crystal & space group & case & functional & remark & formation energy [eV per atom] \\
\hline
In$_3$Se$_2$S & No. 8 & 2D slab, 1-layer & PBE+D3(BJ) & - & -0.45 \\
orthorhombic NiGe & No. 62 & - & GGA-PBE & doubtful: it includes the strain energy of another functional's geometry & -0.22 \\
Cd5SeTe4 & R3m & - & GGA-PBEsol & - & -0.41 \\
Mo$_2$WTaSi$_8$ & No. 47 & - & LDA & doubtful: it includes the strain energy of another functional's geometry & -0.52 \\
AlInO$_3$ & No. 161 & - & vdW-DF & doubtful: it includes the strain energy of another functional's geometry & -2.33 \\
ZnMgGe$_2$Te$_6$ & No. 6 & - & GGA-PBEsol & - & -0.15 \\
AlGa$_2$In$_3$AsN$_5$ & No. 156 & - & GGA-PBEsol & - & -0.18 \\
GaInO$_3$ & No. 161 & - & GGA-PBE & doubtful: it includes the strain energy of another functional's geometry & -1.64 \\
Ge2STe & P21/m & - & rVV10 & - & -0.23 \\
Sn$_2$Al$_2$WTi & No. 9 & - & PET-OMAD-S (machine-learned potential) & - & 0.01 \\
Sn$_2$SSe$_3$ & No. 12 & - & LDA & - & -0.36 \\
SnTiCo$_2$O$_6$ & No. 146 & - & GGA-PBE & - & -1.59 \\
β-GaLiO$_2$ & - & - & GGA-PBEsol & - & -2.10 \\
Ge$_2$SnSiO$_8$ & No. 1 & - & MACE-MPA-0 (machine-learned potential) & - & -2.01 \\
Cs$_2$S$_3$ & No. 36 & - & PW91 & doubtful: it includes the strain energy of another functional's geometry & -0.84 \\
Pb$_2$GeSi$_3$C$_6$ & No. 157 & - & LAK & doubtful: it includes the strain energy of another functional's geometry & 0.63 \\